Q: What does r2SCAN+rVV10 give for the (110) surface of C8H24Cl4N2Pb (Cmc21) (ending in half a plane of H over H (out of 3 H), H (out of H2Cl), C, C (out of CCl), half a plane of H, H, half a plane of H, half a plane of H, C, Cl (out of CCl), C, H, HCl (out of H2Cl), 2 H (out of 3 H), half a plane of H and Pb, from the bulk band edges)?
A: The electron affinity χ is 2.24 eV.

Task: estimate the r2SCAN with HSE06 band edges result for a Nd_Ti center in Ti₂O(PO₄)₂ (P1̄) (2i site, fractional coordinates 0.28, 0.77, 0.15, growth regime where this defect forms most readily) (remark: further charges may be stable).
Answer: energy of defect formation with the Fermi level at the gap centre 2.61 eV

Task: estimate the HSE06 hybrid DFT result for the (011̄5) surface plane of AuRhS₂ (R3̄m) (outermost layer half a layer of Au, subsurface S, from the bulk band edges).
Answer: ionization energy 6.08 eV

Q: What does r2SCAN meta-GGA give for the (010) surface plane of tantalum dioxide (TaO₂) (Pbca) (outermost layer O, subsurface Ta)?
A: The mean of the two principal surface stresses (tension positive) is -2.2 N/m.

Q: What does r2SCAN+rVV10 with HSE06 band edges give for Er at the Pb position in rocksalt PbSe (remark: further charges may be stable; 4f levels left out)?
A: The charge-state transition level (+/0) referenced to the VBM is 0.72 eV and the donor ionization energy (+/0) is 0.00 eV.

Task: estimate the r2SCAN meta-GGA result for an isolated Cu solute atom in Ta₄AlC₃ MAX phase (remark: it replaces Al; with a chemical potential of -0.16 eV for the replaced atom).
Answer: E_sol relative to the pure solute element 0.21 eV

Q: What does r2SCAN+rVV10 with HSE06 band edges give for P on In's site in zinc-blende InP (F-43m)?
A: The number of unpaired electrons per defect of charge +2 is 0.00, the number of unpaired electrons per defect of charge +1 is 1 and the number of unpaired electrons per defect of charge 0 is 0.00.

Q: What does HSE06 hybrid DFT give for N on S's site in Cu2InGaS4 (I-4)?
A: The acceptor ionization energy (0/-) is 0.54 eV and the charge-state transition level (0/-) under the CBM is 1.13 eV.

Q: What does r2SCAN+U give for the (11-1) surface of Cs2NaCoF6 (C2/m) (ending in Cs over F, from the bulk band edges)?
A: The electron affinity χ is 3.87 eV.

Task: estimate the HSE06 hybrid DFT result for C_N–C_N in beta-silicon nitride.
Answer: pairing energy (C_N⁰ + C_N⁰ ⇌ (C_N–C_N)⁰, positive = bound) 2.16 eV and pairing energy (C_N⁻ + C_N⁻ ⇌ (C_N–C_N)²⁻, positive = bound) -0.52 eV

Q: What does r2SCAN meta-GGA give for the (100) surface plane of β-Mn-type Mo₃Al₂C (outermost layer Mo, subsurface Al)?
A: The work function Φ is 4.25 eV.

Task: estimate the r2SCAN meta-GGA result for the (100) surface of LaIr2 (Fd-3m) (ending in half a plane of Ir over La).
Answer: mean of the two principal surface stresses (tension positive) 2.4 N/m

Q: What does r2SCAN with HSE06 band edges give for a S_Hg center in MgHgS₂ (P3m1) (remark: further charges may be stable)?
A: The number of unpaired electrons per defect of charge +2 is 0.00, the number of unpaired electrons per defect of charge +1 is 1, the number of unpaired electrons per defect of charge 0 is 0.00 and the number of unpaired electrons per defect of charge -2 is 0.00.

Q: What does r2SCAN with HSE06 band edges give for a Liᵢ center in beta-magnesium diphosphate (C2/m) (at the chemical potential limit most favorable to the defect) (remark: further charges may be stable)?
A: The energy of defect formation with the Fermi level at the gap centre is 1.62 eV.

Task: estimate the r2SCAN meta-GGA result for the (131) surface plane of YNiSi₂ (Cmcm) (outermost layer Ni, subsurface Si).
Answer: outward displacement of the outermost Ni atoms relative to the slab centre -0.32 Å

Q: What does r2SCAN meta-GGA give for the (001) surface plane of ZnAl₂Se₃S (P1) (outermost layer half a layer of Al, subsurface Se, from the bulk band edges)?
A: The electron affinity χ is 4.66 eV.

Q: What does HSE06 hybrid DFT give for Al on Be's site in ZnBeTe2 (Pmn21)?
A: The charge-state transition level (+/-) referenced to the VBM is 2.25 eV and the charge-state transition level (+/-) under the CBM is 0.37 eV.

Task: estimate the HSE06 hybrid DFT result for a Va_O center in YMo₂SbO₉ (C2/c) (at (0.08, 0.01, 0.9), Wyckoff 8f).
Answer: charge-state transition level (2+/+) referenced to the VBM 2.35 eV, charge-state transition level (2+/+) under the CBM 1.88 eV, charge-state transition level (+/0) referenced to the VBM 3.58 eV, donor ionization energy (+/0) 0.65 eV, acceptor ionization energy (0/-) 3.84 eV and charge-state transition level (0/-) under the CBM 0.38 eV

Q: What does r2SCAN with HSE06 band edges give for a Va_Sr center in perovskite strontium hafnium sulfide (at the chemical potential limit most favorable to the defect) (remark: further charges may be stable)?
A: The energy of defect formation with the Fermi level at the gap centre is 1.60 eV.

Q: What does r2SCAN meta-GGA give for the (100) surface plane of sodium aurate (NaAuO₂) (Cmcm) (outermost layer NaAuO₂, subsurface NaAuO₂)?
A: The outward displacement of the outermost Na atoms relative to the slab centre is -0.20 Å, the outward displacement of the outermost O atoms relative to the slab centre is -0.07 Å and the outward displacement of the outermost Au atoms relative to the slab centre is -0.05 Å.

Q: What does r2SCAN meta-GGA give for the (100) surface plane of barium yttrium tantalate (Ba₂YTaO₆) (Fm3̄m) (outermost layer YTaO₄, subsurface O, from the bulk band edges)?
A: The electron affinity χ is 1.49 eV.

Q: What does r2SCAN+rVV10 with HSE06 band edges give for a Va_Mg center in LaMg₃Bi₃ (R3̄) (at the chemical potential limit most favorable to the defect)?
A: The energy of defect formation with the Fermi level at the gap centre is 0.93 eV.

Task: estimate the r2SCAN+rVV10 with HSE06 band edges result for a Li_Sr center in Sr₂SnS₄ (Ama2) (Wyckoff 4b, (x, y, z) = (0.25, 0.19, 0.46)) (remark: further charges may be stable).
Answer: charge-state transition level (+/-) referenced to the VBM 0.81 eV and charge-state transition level (+/-) under the CBM 2.80 eV

Q: What does r2SCAN+rVV10 give for the (010) surface plane of Na₂YbCdSb₂ (Pmc2₁) (outermost layer Na, subsurface Sb)?
A: The surface energy is 0.44 J/m².